Computed values

compound; symmetry; functional; density of states N(E) averaged over approximately EF ± 0.4 eV [states/eV per atom]; spin polarization P close to the Fermi level [%]; maximum site-projected spin moment [μ_B]
Fe2Co; P-3m1; BEEF-vdW; 0.737; -47.12; 2.549